[r2SCAN+rVV10] CaLa2SbN [P4/mmm] (remark: metallic, and in good metals electrons carry most of the heat): bulk over shear modulus = 1.75, longitudinal sound speed = 4.68 km/s, transverse sound speed = 2.66 km/s, mean sound speed = 2.96 km/s, Debye temperature = 302 K, minimum lattice thermal conductivity = 0.65 W/(m K)
[r2SCAN+rVV10 shifted to the HSE06 gap] orthorhombic strontium lead hydride (Sr3PbH2) [Cmcm]: refractive index at 589 nm (along a) = 2.01, refractive index at 589 nm (along b) = 2.91, refractive index at 589 nm (along c) = 2.95
[r²SCAN] hexagonal intermetallic Y3AgCd3Ga2 [P-62m]: field gradient Vzz (Y) = -4.96 ×10²¹ V/m², field gradient's asymmetry (Y) = 0.29, field gradient Vzz (Ag) = -0.55 ×10²¹ V/m², field gradient's asymmetry (Ag) = 0.00, field gradient Vzz (Cd) = 2.22 ×10²¹ V/m², field gradient's asymmetry (Cd) = 0.10
[r²SCAN] orthorhombic intermetallic LaAu4Al [Cmmm]: permittivity at 633 nm (ε1) = -9.6, permittivity at 633 nm (ε2) = 11